First-principles data

| crystal | symmetry | theory | result |
|---|---|---|---|
| Tl4WF7 | C2/m | r2SCAN+U | average Bader charge of Tl 0.84 e; average Bader charge of W 2.22 e; average Bader charge of F -0.79 e |
| CaMn2As2 | P-3m1 | r²SCAN | DOS effective mass m$_{d}$* of the conduction band 2.9 m_e; N$_{C}$ (300 K) 1.3e+20 cm^-3; energy of the next same-spin conduction band above the lowest conduction band 0.83 eV; m$_{h}$* 0.46 m_e; hole DOS effective mass 0.88 m_e; N$_{V}$ (300 K) 2.1e+19 cm^-3 |
| SrV$_{2}$O$_{4}$ | Pmmn | r2SCAN+U | V 3d orbital occupancy per atom 3.1; VBM-referenced center of mass of the occupied V 3d partial DOS -2.50 eV; O 2p orbital occupancy per atom 5.1; VBM-referenced center of mass of the occupied O 2p partial DOS -4.28 eV |
| NiWO(PO$_{4}$)$_{2}$ | Pnma | r2SCAN+U | saturation magnetisation μ_0M_s 0.14 T |
| SmTbNBr$_{3}$ | C2/m | r2SCAN+rVV10 | distance between the nearest terbium and nitrogen atoms 2.24 Å; distance between the nearest samarium and nitrogen atoms 2.36 Å; distance between the nearest terbium and bromine atoms 2.90 Å; distance between the nearest samarium and bromine atoms 2.97 Å |
| YMg$_{9}$Zn$_{2}$ | I4$_{1}$/amd | r²SCAN | ρλ along the worst axis 25.1 ×10⁻¹⁶ Ω m² |
| KBaI$_{3}$ | Cmcm | r2SCAN+rVV10 | DOS effective mass m$_{d}$* of the conduction band 0.88 m_e; N$_{C}$ (300 K) 2.1e+19 cm^-3; spacing of the two lowest CBs 0.04 eV; m$_{h}$* 2.2 m_e; hole DOS effective mass 2.0 m_e; N$_{V}$ (300 K) 6.9e+19 cm^-3 |
| V$_{3}$O$_{5}$F | P$\bar{1}$ | r2SCAN+U | mean V Bader volume 7.3 Å^3; mean O Bader volume 11.8 Å^3; mean F Bader volume 11.2 Å^3 |